First-principles data

Crystal, Symmetry, Functional, Result
Y2Ge3Te6, C2/m, r²SCAN+rVV10, density 5.81 g/cm³; cohesive energy 3.99 eV/atom
NbW2Mo2As4, P4/m, r²SCAN+rVV10, density 10.28 g/cm³; energy above competing phases 64 meV/atom; cohesive energy 5.61 eV/atom; states at Fermi level 0.29 per eV per atom